Computed values

Fe2Ni3Ru3 (space group Pmmm), uniaxially strained by +2.4% along [010] by PBEsol → density of states within about 0.2 eV of the Fermi level 1.116 states/eV per atom, spin polarisation near the Fermi level 2.20 %, largest spin moment on one atom 2.367 μB, energy relative to the unstrained cell 4.912 meV/atom, uniaxial stress, positive in tension 5.525 GPa